FeGe2MnY (100) surface (space group No. 119), 3.9 Å thick layer
functional: DFT (PBEsol)
total magnetic moment per atom: 0.89 μ_B/atom

In2MnS6Zr2 (010) surface (space group No. 12), 10.9 Å thick layer
functional: HSE06 hybrid DFT
remark: not the ground state
total magnetic moment per atom: 0.45 μ_B/atom

C4GdY (space group No. 65)
functional: DFT (PBEsol)
total magnetic moment per atom: 1.15 μ_B/atom

NiPd5 (space group No. 123)
functional: BEEF-vdW
total magnetic moment per atom: 0.42 μ_B/atom

FeCoPt4Ni3 (space group Cm)
functional: BEEF-vdW
total magnetic moment per atom: 0.90 μ_B/atom

CoGaPt (space group No. 2)
functional: HSE06 hybrid DFT
total magnetic moment per atom: 0.61 μ_B/atom

FeIn4Ir5 (110) surface (space group No. 123), 8.5 Å thick layer
functional: HSE06 hybrid DFT
total magnetic moment per atom: 0.49 μ_B/atom

CoIr3Ru (001) surface (space group No. 12), 10.1 Å thick layer
functional: DFT (PBEsol)
total magnetic moment per atom: 0.25 μ_B/atom

NiO6V2 (space group No. 15)
functional: r2SCAN meta-GGA
total magnetic moment per atom: 0.22 μ_B/atom

CrF6K2Na (110) surface (space group No. 225), 8.8 Å thick layer
functional: HISS
total magnetic moment per atom: 0.30 μ_B/atom

CaCo4As2 (space group P42/mnm), (001) surface, 9.0 Å film
functional: HSE06 hybrid DFT
remark: doubtful: the cells may be in different spin or electronic states, so their differences needn't come from the stated change
total magnetic moment per atom: 1.14 μ_B/atom

AuTe4Y5, thin (001)-oriented layer, about 9 Å thick, orientation given in the ordered crystal's axes, with gadolinium in place of the outermost yttrium
functional: DFT (PBEsol)
total magnetic moment per atom: 2.40 μ_B/atom